Calculations on SrNb7O9 in P4/mmm with r2SCAN meta-GGA yield a nearest neighbours (Nb–O) of 2.04 Å and a nearest neighbours (Sr–O) of 2.84 Å.
Calculations on Gd3OSF5 in #6 with r2SCAN meta-GGA yield a nearest neighbours (Gd–O) of 2.26 Å, a nearest neighbours (Gd–F) of 2.30 Å and a nearest neighbours (Gd–S) of 2.89 Å.
With r2SCAN+rVV10, we obtain for C14H14ClN3O in #2 a nearest neighbours (H–Cl) of 2.05 Å.
Calculations on intermetallic HfZnGa in #12 with r2SCAN meta-GGA yield a nearest neighbours (Zn–Ga) of 2.44 Å and a nearest neighbours (Hf–Ga) of 2.83 Å.
Calculations on the magnesium manganese oxide MgMnO3 in #62 with r2SCAN+U yield a nearest neighbours (Mn–O) of 1.88 Å and a nearest neighbours (Mg–O) of 2.03 Å.
Calculations on SnFr2Po3 in #12 with r2SCAN+rVV10 yield a nearest neighbours (Sn–Po) of 2.79 Å and a nearest neighbours (Fr–Po) of 3.86 Å.
Calculations on MoPd5Au4 in P4/mmm with r2SCAN meta-GGA yield a nearest neighbours (Mo–Pd) of 2.73 Å, a nearest neighbours (Au–Au) of 2.81 Å and a nearest neighbours (Pd–Pd) of 2.81 Å.
With r2SCAN+U, we obtain for MnAs2O7 in #4 a nearest neighbours (As–O) of 1.66 Å and a nearest neighbours (Mn–O) of 1.88 Å.